- Zn4SSe3 (I-42m), uniaxially strained by +1% along [001]: HSE theoretical bandgap 2.59 eV
- L12 TiNi3 (Pm-3m): HSE theoretical bandgap 0.00 eV
- Zr3S3Se2Te (P3m1): HSE06+D3(BJ) theoretical bandgap 0.00 eV
- Zn4S2SeTe (Amm2): GGA-PBEsol theoretical bandgap 0.76 eV
- RbKLi2Se2 (P4mm): HSE theoretical bandgap 3.38 eV
- Ca5B3O9F (Cm): HSE theoretical bandgap 6.05 eV
- Al8C2S7O (Cm): DD-RSH-CAM theoretical bandgap 3.68 eV
- GaCu3 (Pm-3m): HSE theoretical bandgap 0.00 eV
- ZnMoO4 (zinc molybdenum oxide) (P2/c), -4.5% (100) biaxial strain, out-of-plane dimension fixed: HSE theoretical bandgap 3.67 eV; vs expt.: unstrained ZnMoO4 (wolframite, P2/c): band gap 3.22 eV
- V10InGa (C2/m): SG4 theoretical bandgap 0.00 eV
- CoZn2Al6 (P-62m): HSE theoretical bandgap 0.00 eV
- LiTiRhSn (F-43m): DFT-LDA theoretical bandgap 1.04 eV